crystal	space group	system	theory	result
Ir-Rh-Al compound Ir$_{5}$RhAl$_{6}$	Cmmm	(010) face, 19.0-Å-thick slab	r2SCAN	theoretical bandgap 0.00 eV
niobium aluminum carbide (Nb$_{3}$Al$_{2}$C)	P4$_{1}$32	-	PET-OMat-S (machine-learned potential)	ΔH$_{f}$ -0.46 eV per atom
barium hafnium selenide (Ba$_{2}$HfSe$_{4}$)	P2$_{1}$/m	Na dopant on a Ba site (site 2 of 2), with 12.5% sodium	r2SCAN	a 7.503 Å; unit-cell parameter b 7.124 Å; unit-cell parameter c 9.208 Å; mean dopant–neighbour distance over the 6 closest atoms 3.348 Å; volumetric strain based on volume per atom -1.482 %
Y-Ag-In compound Y$_{5}$AgIn$_{4}$	P4/mmm	-	PET-MAD-S 1.6 (machine-learned potential)	min. optical phonon freq. at Γ (imag. as negative) 38.14 cm⁻¹